DFT (r2SCAN) predicts that Pb₃Lu₅(101̄2) (P6₃/mcm, #193) has an electron work function of 3.71 eV.
RPBE predicts that Ti₄MgN₅(0 0 1) (I4/m, #87) (remark: on (001), next to N and Ti) has a dissociative adsorption barrier of gas-phase H₂ (RPBE) of 0.89 eV, a transition-state energy ETS for dissociative adsorption of H₂ with the RPBE functional of 0.89 eV and a final-state energy EFS for H₂ dissociation (adjacent fragments, RPBE) of 0.70 eV.
r2SCAN+rVV10 gives TlCuAs (P4/nmm, #129) a magnetic moment of 0.00 μB/atom.
DFT (r2SCAN) gives huntite-type yttrium aluminum borate an ion-clamped dielectric constant (r²SCAN) of 3.08.
hybrid DFT (HSE06) gives K2Pt3SnSe6 (P-3m1) a calculated band gap of 2.05 eV.
r2SCAN+rVV10, against HSE06's band edges gives an Ag_Cd center in ZnCd₂Te₃ (Cc, #9) an acceptor ionization energy ΔEA from the valence band edge of 0.14 eV and a depth of the defect's deepest level from the nearer band edge of 0.14 eV.
DFT (r2SCAN) predicts that CuNb₂ (Fmmm, #69) has a bulk modulus K of 161 GPa.
GW (G₀W₀@r2SCAN) predicts that La₂O₄ (C2/m, #12) (start: r²SCAN) has a calculated band gap of 5.92 eV.
DFT (r2SCAN) gives indium orthoniobate (InNbO₄) (C2/m, #12) a ΔHf of -2.47 eV per atom.
perturbation theory for the dielectric response (r2SCAN) gives CuPN2 (I-42d) a clamped-ion dielectric constant ε∞ for polaron modeling of 6.09.
DFT (r2SCAN) predicts that In₄Co₂Sc₅ (Pbam, #55) has a bulk modulus K of 83 GPa.
DFT (r2SCAN) gives Bi₂Y₄O (I4/mmm, #139) a V/N of 25.5 Å^3/atom.
band alignment (HSE06, as a correction to r2SCAN) gives the (021) surface of PbTiO3 (Pbam) (remark: about 0.3 eV less on a face of like energy; the crystal distorts in a learned potential) a valence-band discontinuity ΔEv seen by holes from GaAs (HSE06 hybrid functional) of 1.38 eV.
HSE06, as a correction to r2SCAN predicts that ScGaB₂O₆(101̄4) (R3̄, #148) has a HSE06 electron affinity of 2.23 eV and an ionization energy (HSE06) of 8.74 eV.
PET-MAD, by classical dynamics predicts that NiScGe (Pnma, #62) (element: Ni, temperature: 1200, vacancies: 2) (remark: an upper limit) has a log₁₀ of the nickel self-diffusion coefficient (or its upper limit) from molecular dynamics with a universal machine-learning potential at 1200 K with 2% of Ni sites vacant of -8.30 cm²/s.
r2SCANh predicts that Ca16Sn15PO48 (P-1) has a calculated band gap of 0.00 eV.
DFT (r2SCAN) gives GaInMgO₄ (R3m, #160) a modulus of rigidity (G) of 67 GPa and a Young's modulus of 177 GPa.
r2SCAN+U gives a neutral V_Ti center in Th2S3-type titanium sesquioxide (Ti-rich) a defect formation energy of 3.16 eV.
DFT (r2SCAN) predicts that RuLa₂ (Pnma, #62) has an elongation of the Wulff shape of 1.13, a Wulff shape flatness of 1.05, a percentage of total facet area from the dominant form in the equilibrium morphology of 23 %, an average surface energy γ_avg of the Wulff particle of 0.82 J m⁻², a formation energy E_f of 5 nm NPs of -0.140 eV per atom and a Wulff shape sphericity Ψ of 0.95.
r2SCAN+rVV10, against HSE06's band edges gives a Pd_Ag center in HgAg₂GeTe₃S (Cm, #8) a depth of the defect's deepest level from the nearer band edge of 0.20 eV, an acceptor ionization energy ΔEA from the valence band edge of 0.55 eV, a classical barrier for nonradiative carrier capture of 0.39 eV and an acceptor-related photoluminescence band maximum ħω_max of 0.43 eV.
HSE06+D3 gives InAsO3 (Pnma) a calculated band gap of 3.42 eV.
RPBE gives CoScPO(1 1 1) (P4/nmm, #129) (slab: large) a N adsorption energy (RPBE) of -0.03 eV, an O adsorption energy (RPBE) of -0.50 eV and a ΔE_N* − ΔE_O* (RPBE) of 0.466 eV.
HSEsol predicts that Y₃Cu₄W₈O₃₂As (C2, #5) has a magnetic moment of 0.00 μB/atom.
r2SCAN+rVV10 predicts that SnAg₇ (Fm3̄m, #225) has a ΔHf of 0.00 eV per atom.